According to SevenNet-l3i5 (machine-learned potential), the (11-20) surface of rhombohedral Y2ScInN4 (No. 166) (5.0 Å film) has a surface energy γ of 2.01 J/m².

At the PBE level, a neutral O-site vacancy (V_O) (site 6 of 6) in rhombohedral Zn3AlGaO6 (No. 160) (33-atom cell, from the pure elements) shows a ΔEf of 4.30 eV.

At the PBEsol level, the (110) surface of tetragonal MnFeAl2 (No. 123) (4.0 Å film) shows a N(E) within ~0.2 eV of EF of 0.739 states/eV per atom, a spin polarization P close to the Fermi level of -21.54 % and a highest spin moment of any atom of 2.693 μB.

According to EAM (force field), the (110) surface of tetragonal CuZr2 (6.8 Å film) has a surface energy γ of 1.27 J/m².

According to PBE, an atomically thin sheet of Nb2O5 has an electron affinity (EA) of 6.43 eV.

According to WC, the (001) surface of C54 TiSi2 (Fddd) (8.6 Å film) has a N(E) within ~0.2 eV of EF of 0.800 states/eV per atom.

At the PW91 level, orthorhombic BaSrZrMnO6 (No. 47) (remark: not the ground state) shows a N(E) within ~0.4 eV of EF of 0.111 states/eV per atom, a spin polarization P close to the Fermi level of 70.98 % and a highest spin moment of any atom of 2.796 μB.

According to LDA, SnSiO4 (Cmmm) has a calculated electronic band gap of 2.08 eV.

At the PBE level, the (11-20) surface of hexagonal CoCu (No. 187) (8.6 Å film) shows a N(E) within ~0.2 eV of EF of 0.997 states/eV per atom, a spin polarization P close to the Fermi level of -68.05 % and a highest spin moment of any atom of 1.789 μB.

According to PW91, the (110) surface of cubic SnGe (No. 216) (6.6 Å film, hydrogen-capped) has an electron affinity (EA) of 3.88 eV.

At the PBEsol level, the (001) surface of fcc Ni (15.6 Å film) shows a surface energy γ of 2.67 J/m². In experiments on Ni (Fm-3m), the mean surface energy is 2.28 J/m² (solid-vapor surface).

At the PBEsol level, Cd incorporated on the Al sublattice (Cd_Al) (4-fold site) in rhombohedral PtZnGa2Al2 (No. 160) (25% Cd) shows a unit-cell edge length a of 4.199 Å, a lattice constant c of 20.95 Å, a doped-site bond distance d_avg, averaged over the 4 nearest neighbours of 2.654 Å and a ΔV/V (per-atom volumes) of 2.798 %.

According to PBEsol, a neutral Au-site vacancy (V_Au) (site 1 of 2) in ε-Au3In (32-atom cell) has a N(E) within ~0.4 eV of EF of 0.311 states/eV per atom.

According to r2SCAN, tetragonal LaSH (No. 129) has a calculated lowest direct bandgap of 0.394 eV.

According to PET-OMat-S (machine-learned potential), rhombohedral SnGeSSe (No. 160) has a K0 of 34 GPa.

According to r2SCAN, the (010) surface of monoclinic Sc2AlIn3N6 (No. 12) (4.8 Å film) has an electron work function of 3.61 eV.

At the SevenNet-0 (machine-learned potential) level, monoclinic Hf2TiMoSi8 (No. 3) shows a volume of 15.0 Å3/atom.

At the HSE06 level, a sheet of ScSbSTe2 shows a calculated electronic band gap of 1.08 eV.

According to LDA, a neutral O interstitial (O_i) in hexagonal SrMg2 (No. 194) (36-atom cell, Mg-rich) has a ΔEf of -5.14 eV.

According to r2SCAN, orthorhombic K2WBr3Cl3 (No. 42) (remark: doubtful) has a N(E) within ~0.4 eV of EF of 0.744 states/eV per atom.

At the HSE06 level, hexagonal Cs3CuS (No. 194) shows a calculated electronic band gap of 2.32 eV.

At the PBEsol+D3 level, neutral antisite Ge on the Si sublattice (Ge_Si) (next to 4 C) in rhombohedral Si2CGe (No. 160) (32-atom cell) shows a N(E) within ~0.4 eV of EF of 0.205 states/eV per atom.

According to LDA, Re incorporated on the Mo sublattice (Re_Mo) (site 1 of 3) in hexagonal Mo2S3Se (No. 187) (1 in 12) (remark: doubtful: it includes the strain energy of another functional's geometry) has an energy of substitution of 1.69 eV.

According to PBEsol, the (010) surface of orthorhombic Pt5NiSi3 (No. 38) (22.5 Å film) has an average nearest-neighbor distance of 2.384 Å, a film thickness (nucleus to nucleus) of 20.89 Å and a smallest interatomic separation of 2.295 Å.